Cu5Co7 (space group P3m1), on the lattice of Rh5Co7 by HSE06 => density of states within about 0.4 eV of the Fermi energy 0.299 states/eV per atom, spin polarization ratio near the Fermi energy -23.39 %, highest spin magnetic moment among all atomic sites 2.199 μB
As3SeS2Cl3 (space group R3) by rVV10 => volume 23.6 Å³/atom
C20H20F6O4PS12 (space group P-1), 1 GPa by HSE06+D3(BJ) => calculated bandgap 0.00 eV
W2S2SeTe, isolated sheet by r²SCAN (remark: doubtful) => electron affinity (EA) 4.09 eV